{"formula": "Sr2GdRuO6", "sg": "C2/m", "xc": "DFT (r2SCAN)", "electron occupation of the 5d subshell per gadolinium atom": 1.3, "Gd 5d-band center vs. VBM (occupied states) [eV]": -3.08, "electron occupation of the 4f subshell per gadolinium atom": 7.1, "Gd 4f-band center vs. VBM (occupied states) [eV]": -2.41, "electron occupation of the 4d subshell per ruthenium atom": 5.5, "Ru 4d-band center vs. VBM (occupied states) [eV]": -4.17}
{"formula": "Hf1 Zn16", "sg": "Cmcm", "xc": "DFT (r2SCAN)", "worst-axis resistivity scaling figure of merit ρ_0 × λ [×10⁻¹⁶ Ω m²]": 29.5}